Calculations on I4/mcm Ta2B(001) on Fm-3m LaS(100) with r2SCAN+rVV10 yield a work of separation of 2.15 J/m², a shortest distance across the interface of 3.09 Å and a contact potential difference Φ(film) − Φ(substrate) of 3.51 eV.